Computed values

| crystal | space group | system | theory | remark | result |
|---|---|---|---|---|---|
| monoclinic InBiS | C2/m | freestanding sheet, 3 layers | rVV10 | - | hole mass (harmonic mean over directions) 0.149 m_e |
| orthorhombic barium hafnium sulfide | Cmcm | - | MVS | doubtful | hole mass (harmonic mean over directions) 0.558 m_e |
| Mg2Ge3O8 | C2/m | - | GGA-PBEsol | - | hole mass (harmonic mean over directions) 2.645 m_e |
| trigonal hafnium molybdate | P-3m1 | freestanding sheet, 1 layer | rev-vdW-DF2 | doubtful | hole mass (harmonic mean over directions) 5.690 m_e |
| monoclinic AuPS2 | Pm | - | r2SCAN+D3(BJ) | doubtful | hole mass (harmonic mean over directions) 0.818 m_e |
| monoclinic arsenic trioxide | C2 | freestanding sheet, 1 layer | rVV10 | - | hole mass (harmonic mean over directions) 1.361 m_e |
| monoclinic SrAsO3 | C2/m | - | mTASK | doubtful | hole mass (harmonic mean over directions) 0.599 m_e |
| orthorhombic Pb2Cd6Se4Te3S | Fmm2 | - | WC | - | hole mass (harmonic mean over directions) 1.722 m_e |
| monoclinic In2AlGaS4 | C2 | - | WC | doubtful: the gap is so narrow that the bands may be inverted | hole mass (harmonic mean over directions) 0.446 m_e |
| monoclinic Na2CdSiSe2S2 | C2 | - | TASK | - | hole mass (harmonic mean over directions) 1.019 m_e |
| monoclinic Zn2Al3InSi2N8 | C2 | - | SG4 | doubtful | hole mass (harmonic mean over directions) 0.863 m_e |
| Li2RaSiS4 | I-42m | - | N12 | - | hole mass (harmonic mean over directions) 1.191 m_e |
| tetragonal CdSnZn2Te4 | I-4 | - | r2SCAN+rVV10 | - | hole mass (harmonic mean over directions) 0.473 m_e |
| GeAs2Te4 | R-3m | sheet, 1 layer | r2SCAN+rVV10 | - | hole mass (harmonic mean over directions) 0.276 m_e |
| tetragonal InAl2P2Sb | I-4m2 | - | mBEEF | - | hole mass (harmonic mean over directions) 0.257 m_e |
| BaSrCa2Zn2N4 | Amm2 | - | HISS | - | hole mass (harmonic mean over directions) 0.672 m_e; shear modulus (Hill average) 34.17 GPa; Young's modulus (Hill average) 88.97 GPa; highest zone-centre vibration of the computed cell 720.1 cm⁻¹; energy of mixing from SrCaZnN2 and BaCaZnN2 in the I4mm structure 12.74 meV/atom; Poisson's ratio (Hill average) 0.302 |